First-principles data

## wolframite-type MnReO4 (P2/c)
r2SCAN+U results
electron effective mass at 20° from [101]: 2.1 m_e
electron effective mass along b: 3.5 m_e
m_e* (21° from [100]): 4.5 m_e

## Sr2CuAgSb2 (P-6m2)
r2SCAN+rVV10 results
in-plane (ab) electron effective mass: 0.21 m_e
electron effective mass m_e* along the c direction: 1.4 m_e

## C₁₀H₁₆BrN₃ (Cc)
r2SCAN+rVV10 results
electron effective mass m_e* along the c direction: 2.2 m_e

## BeSO₄·4H₂O (I4̄c2)
r2SCAN+rVV10 results
in-plane (ab) electron effective mass: 0.56 m_e
electron effective mass m_e* along the c direction: 0.57 m_e

## C4H10Cl4S2Te (P21)
r2SCAN+rVV10 results
electron effective mass along b: 1.4 m_e
m_e* along [101̄]: 1.5 m_e
electron effective mass at 6° from [101]: 20 m_e

## Y₅O₄(SeO₃)₂Cl₃ (C2/m)
r2SCAN results
electron effective mass along b: 0.92 m_e
electron m* at 2° relative to the c axis: 1.8 m_e
electron eff. mass (2° off the (100) normal): 20 m_e

## Sr3MgGeN4 (Pnna)
r2SCAN results
electron effective mass along b: 0.29 m_e
electron effective mass m_e* along the c direction: 0.30 m_e
electron effective mass along a: 0.36 m_e

## ErCmS3 (Cmcm)
r2SCAN results
electron effective mass along a: 0.41 m_e
electron effective mass along b: 0.73 m_e
electron effective mass m_e* along the c direction: 0.76 m_e

## MgNiSiO4 (Pnma)
r2SCAN+U results
electron effective mass along b: 6.1 m_e
electron effective mass along a: 49 m_e

## K₃CaCd₂F₉ (P3̄m1)
r2SCAN results
in-plane (ab) electron effective mass: 0.54 m_e
electron effective mass m_e* along the c direction: 0.61 m_e

## Sr2EuCu2NbO8 (I4/mcm)
r2SCAN results
in-plane (ab) electron effective mass: 16 m_e

## hexagonal HoMnO₃ (P6₃cm)
r2SCAN+U results
in-plane (ab) electron effective mass: 0.70 m_e
electron effective mass m_e* along the c direction: 12 m_e